Simulation summary

Calculations on the recoil ejection of Cu from the surface of Cu(111) without adsorbates (outermost Cu atom (9 Cu–Cu bonds to the surface) given a recoil energy of 5.187 eV along the outward normal, 0.66 nm² cell, 0 K, single trajectory) with r²SCAN molecular dynamics (remark: may be off, as the trajectory didn't conserve energy well) yield a local magnetic moment in the atomic spheres of the Cu at 14.41 fs of 0.00 Bohr magnetons, a local magnetic moment in the atomic spheres of the Cu at 26.34 fs of 0.00 Bohr magnetons, a local magnetic moment in the atomic spheres of the Cu at 41.77 fs of 0.00 Bohr magnetons, a local magnetic moment in the atomic spheres of the Cu at 59.2 fs of 0.00 Bohr magnetons, a local magnetic moment in the atomic spheres of the Cu at 76.1 fs of 0.00 Bohr magnetons and a local magnetic moment in the atomic spheres of the Cu at 100.71 fs of 0.00 Bohr magnetons.